Calculated properties

When the reaction Al(CH3)3(g) + H* → Al(CH3)2* + CH4(g) (exchange with a surface group; the two bonds swap partners) at a surface C atom on SiC (4H polytype, (000-1) face, H-covered) (lateral cell size 0.98 nm²) is calculated with transition-state theory on rev-vdW-DF2//r2SCAN+rVV10 (remark: not checked against measurements), the base-10 logarithm of the forward reaction rate (s⁻¹ per vacant site) for the gaseous reactant at 1 Torr and 1100 °C is -3.8, the base-10 logarithm of the forward reaction rate (s⁻¹ per vacant site) for the gaseous reactant at 1 Torr and 1350 °C is -3.1, the base-10 logarithm of the forward reaction rate (s⁻¹ per vacant site) for the gaseous reactant at 1 Torr and 1600 °C is -2.7, the log_10 k(1100 °C) for barrier crossing by the adsorbed reactant (k in s⁻¹) is 6.0 and the log_10 k(1350 °C) for barrier crossing by the adsorbed reactant (k in s⁻¹) is 6.7. When the reaction O-SiH(NMe2)2* + H → O-SiH(NMe2)(NMeCH2)* + H2 (hydrogen abstraction by a radical; following O-H* + SiH(NMe2)3 → O-SiH(NMe2)2* + HNMe2; the grafted Si is bonded to one O of the surface) on α-cristobalite SiO2(101) with 4.9 single silanols per nm² (1.63 nm² cell) is calculated with transition-state theory on ωB97M-V//r2SCAN+rVV10 (remark: not checked against measurements), the log₁₀ of the rate of crossing the barrier from the gas, per free site, in s⁻¹, at p = 1 Torr and T = 100 °C is 2.1, the log₁₀ of the rate of crossing the barrier from the gas, per free site, in s⁻¹, at p = 1 Torr and T = 200 °C is 2.8, the log₁₀ of the rate of crossing the barrier from the gas, per free site, in s⁻¹, at p = 1 Torr and T = 300 °C is 3.2 and the log₁₀ of the rate of crossing the barrier from the gas, per free site, in s⁻¹, at p = 1 Torr and T = 400 °C is 3.6. We ran transition-state theory on HSE06-D3(BJ)//r2SCAN+rVV10 on the reaction Si3H8(g) + H* → Si2H5* + SiH4(g) (exchange with a surface group; the molecule's Si atom gives one of its own H atoms to the leaving group, and takes the surface's) at a surface Si atom that is rebonded to a step on H-terminated Si(001)-(2×1) with rebonded SB steps (lateral cell area of 4.73 nm²) (remark: not checked against measurements) and found that its log₁₀ of the rate of crossing the barrier from the gas, per free site, in s⁻¹, at p = 1 Torr and T = 400 °C is -7.5, its log₁₀ of the rate of crossing the barrier from the gas, per free site, in s⁻¹, at p = 1 Torr and T = 600 °C is -5.4, its log₁₀ of the rate of crossing the barrier from the gas, per free site, in s⁻¹, at p = 1 Torr and T = 800 °C is -4.1, its log₁₀ of the rate of crossing the barrier from the gas, per free site, in s⁻¹, at p = 1 Torr and T = 1000 °C is -3.1, its base-10 logarithm of the rate constant (s⁻¹) at 400 °C, with the adsorbed state as the initial state is -0.5 and its base-10 logarithm of the rate constant (s⁻¹) at 600 °C, with the adsorbed state as the initial state is 2.4. When the reaction GeH4(g) → GeH3* + H* (dissociative adsorption) at two bonded surface atoms (bare Ge and bare Ge) on otherwise hydrogen-terminated Si(110) surface (lateral cell area of 1.25 nm²) is calculated with transition-state theory on HSE06-D3(BJ)//r2SCAN+rVV10 with a ωB97M-V cluster correction (remark: r2SCAN+rVV10 missed its lab check on barriers), the log₁₀ of the rate of crossing the barrier from the gas, per free site, in s⁻¹, at p = 1 Torr and T = 400 °C is -1.3, the log₁₀ of the rate of crossing the barrier from the gas, per free site, in s⁻¹, at p = 1 Torr and T = 600 °C is -0.2, the log₁₀ of the rate of crossing the barrier from the gas, per free site, in s⁻¹, at p = 1 Torr and T = 800 °C is 0.5, the log₁₀ of the rate of crossing the barrier from the gas, per free site, in s⁻¹, at p = 1 Torr and T = 1000 °C is 1.0, the base-10 logarithm of the rate constant (s⁻¹) at 400 °C, with the adsorbed state as the initial state is 5.5 and the base-10 logarithm of the rate constant (s⁻¹) at 600 °C, with the adsorbed state as the initial state is 7.0. When the etch step CH3F(g) → CH3 (on 1 O) + F (on 1 Hf) (CH3F breaking its C-F bond) on bare amorphous HfO2 (1.19 nm² cell) is calculated with transition-state theory on ωB97M-V//r2SCAN+rVV10 (remark: not checked against measurements; one patch of a glass that a learned potential made), the log10 of the rate per vacant site in s⁻¹ for barrier crossing from the gas phase, 1 Torr and 250 °C is 0.8, the log10 of the rate per vacant site in s⁻¹ for barrier crossing from the gas phase, 1 Torr and 600 °C is 1.3, the base-10 logarithm of the forward rate constant in s⁻¹ at 25 °C, with the adsorbed state as the initial state is -6.1, the base-10 logarithm of the forward rate constant in s⁻¹ at 250 °C, with the adsorbed state as the initial state is 1.7 and the base-10 logarithm of the forward rate constant in s⁻¹ at 600 °C, with the adsorbed state as the initial state is 6.0. We ran transition-state theory on HSE06-D3(BJ)//r2SCAN+rVV10 on the etch step (*N)2(*NH)Si(OH) + HF(g) → (*N)2SiF(OH)···*NH2 (HF adding across the Si-N back bond (to *NH)) on NH2/NH-terminated β-Si3N4(0001) (6.0 NH2/nm², 6.0 NH/nm²) (1.50 nm² slab model) (remark: r2SCAN+rVV10 missed its lab check on barriers; a higher saddle may lie on the way) and found that its base-10 logarithm of the reaction rate in s⁻¹ per unoccupied site, starting from the gaseous reactant at 1 Torr and 250 °C is -5.5, its base-10 logarithm of the reaction rate in s⁻¹ per unoccupied site, starting from the gaseous reactant at 1 Torr and 600 °C is -2.3, its log10 of the forward rate constant (s⁻¹) at 25 °C, starting from the adsorbed reactant is -12.5, its log10 of the forward rate constant (s⁻¹) at 250 °C, starting from the adsorbed reactant is -1.9 and its log10 of the forward rate constant (s⁻¹) at 600 °C, starting from the adsorbed reactant is 3.7.